Calculated properties

orthorhombic TlAl2Ir3Mn3Ta3 (Imm2, #44) (ε_biax = -2.25% in the (001) plane) was studied in DFT-PBEsol, where its computed VBM–CBM gap equals 0.00 eV.